Simulation summary

tetragonal (P42/nmc) HfO2 with Sr on 3.12% of the cation sites and Ta on 6.25% of the cation sites, stress-free, one quasi-random Hf29Ta2SrO64 cell; HSE06 on r2SCAN+rVV10 geometries (remark: not checked against measurements; the tetragonal cell is distorted, and is tetragonal only on average); theoretical band-gap energy (counting any defect levels) 5.43 eV
(-111) facet of monoclinic HfO2 hydroxylated to 2.3 terminal and 2.3 bridging OH sites per nm², band of the skeletal bend at Mo bonded to four F and three O (mixed with the Mo-F stretch of F bonded to Hf and Mo; skeletal bend at Hf bonded to two F and six O; one mode per cell) at the reacting site after the step O-MoF5* + H2O → O-MoF4(OH)* + HF (earlier: MoF6 binds at O-H and loses F as HF), A_cell = 1.3 nm²; rev-vdW-DF2 (remark: such values missed their lab check in r2SCAN+rVV10; other bonds also changed, which the equation doesn't show; the product may have lower forms; less sure, as it couples to atoms that were held); harmonic normal-mode frequency 344 cm⁻¹
In2O3 in the amorphous phase, O atom (bonded to 4 In; 2.87 Å from the defect) at an O vacancy (charge +2; the missing O was bonded to 4 In; nearest metals In at 2.2 Å, In at 2.6 Å, In at 2.7 Å, In at 2.8 Å and In at 3.6 Å); LAK on r2SCAN geometries (remark: such values missed their lab check; a learned potential made the glass; includes a lasting rearrangement of the glass; the sign means little, as η is near 1); ¹⁷O quadrupolar coupling constant C_Q 1.09 MHz
tungsten nitride (WN) in Pm-3m, point defect Nb_i; r²SCAN; partial charge on niobium from Bader analysis 1.76 e; local magnetic moment on Nb 0 μB; defect relaxation volume 8.8 Å³; minimum Nb-N distance 2.16 Å
H at an interstitial site near the interface between the WS2 monolayer and its amorphous HfO2 overlayer, interface 1, 0.4 Å deep in monolayer WS2, binds 1 O when in charge state +1 and 1 Hf when in charge state -1; HSE06+D3(BJ) (remark: one site in one model); net spin moment, q = +1 0.00 μB; distance from the H atom to its nearest bonded neighbor, O, in the +1 charge state 0.960 Å; partial charge of the hydrogen atom from intrinsic atomic orbitals, charge state +1 0.38 e
titanium tantalum nitride (TiTaN2) in I41/amd, point defect Cr_Ti, chemically ordered alloy; r²SCAN; partial charge on chromium from Bader analysis 1.55 e; local magnetic moment on Cr 2.48 μB; defect relaxation volume 0.0 Å³; minimum Cr-N distance 2.08 Å
amorphous HfO2 film on a monolayer of WSe2, W atom (bonded to 1 H at 1.86 Å and 5 Se at 2.47 to 2.57 Å; bonded to the added H; 3.2 Å into the monolayer WSe2 from the other interface) at a Se vacancy with added 2 H (charge 0; 2.0 Å into the monolayer WSe2 from the interface) in a stack; HSE06 ΔSCF on HSE06+D3(BJ) geometries (remark: atoms' shifts narrowly missed their lab check; one small model of the interface); W 4f core-level shift (CLS) referenced to the same atom in the defect-free cell 0.10 eV
amorphous Ga-Zn-O with Ga:Zn = 5:1, O atom (bonded to 3 Ga and 1 Zn; 3.76 Å from the defect) at an O vacancy (charge +2; the missing O was bonded to 3 Ga; nearest metals Ga at 2.2 Å, Ga at 2.4 Å, Ga at 2.5 Å, Ga at 2.5 Å and Ga at 2.8 Å); LAK on r2SCAN geometries (remark: such values missed their lab check; a learned potential made the glass; includes a lasting rearrangement of the glass); ¹⁷O quadrupolar coupling constant C_Q 3.43 MHz